DFT-r2SCAN predicts that monoclinic AlInB8P6Sb4 (Pm) (remark: doubtful: it includes the strain energy of another functional's geometry) has an energy of mixing from InB4P3Sb2 and AlB4P3Sb2 in the R3m structure of -2.556 meV/atom.